CH₃NCH* → CH₃NC* + H* on Ru(0001) | harmonic transition-state theory on optB88-vdW//rev-vdW-DF2 (remark: the same calculation in rev-vdW-DF2 missed its lab check on barriers) | log10(kf/s⁻¹) at 200 °C: 6.5 | log10(kf/s⁻¹) at 300 °C: 7.8 | log10(kf/s⁻¹) at 400 °C: 8.7 | lg(k_rev/s⁻¹) at 300 °C, site-normalised, unit coverages: 6.9
Ca2Hg (space group Pnma), r2SCAN structure, axes b < a < c | HSE06 + Boltzmann transport with a constant mean free path (remark: the same calculation in r2SCAN missed its lab check; so anisotropic that a polycrystal's value can lie far from the mean) | ordinary Hall coefficient R0 at 295 K in a weak field parallel to a (negative for electron-like carriers): -6.81 ×10⁻¹⁰ m³/C | normal Hall coefficient at 295 K (low field along b, negative for n-type conduction): -7.75 ×10⁻¹⁰ m³/C | low-field ordinary Hall coeff. (295 K, B ∥ c, n-type negative): -6.61 ×10⁻¹⁰ m³/C | ordinary Hall coefficient R0 in the weak-field limit at 295 K, averaged over directions (negative for electron-like carriers): -7.06 ×10⁻¹⁰ m³/C